Simulation summary

compound  case  theory  remark  e²qQ/h of ²⁷Al [MHz]  Voronoi atomic spin population ρ [electrons]
AlN  Mg–Zn defect pair (Mg_Al–Zn_Al), charge -1, spin 1/2, about Cs symmetry, nucleus: Al with 4 N at 1.86 to 1.90 Å, 1.86 Å from the atom with the most spin, mean of 2 alike  DD-PBE0 on HSE06 geometries  -  3.19  -0.002
corundum (Al2O3)  Ta-for-Al substitution, charge -3, spin 1/2, about C1 symmetry, nucleus: Al with 4 O at 1.80 to 2.12 Å, 2.67 Å from the atom with the most spin  DD-PBE0 on HSE06 geometries  this charge is never the stable one  9.20  0.040